Compound  Symmetry  Method  Remark  Highest zone-center phonon frequency [cm⁻¹]
Nb3O20V5  #75  r2SCAN+U  without LO-TO splitting  1030